r2SCAN meta-GGA run on Y₂ZrN₃ (P6₃/mmc) finished: density = 6.30 g/cm^3, energy above the lowest-energy combination of other phases = 77 meV per atom, cohesive energy per atom = 6.61 eV atom⁻¹, total density of states (TDOS) at EF = 0.19 per eV per atom
r2SCAN meta-GGA run on Ti₄Ni₁₁Pt (C2/m) finished: shear modulus of elasticity = 107 GPa, Young's modulus = 276 GPa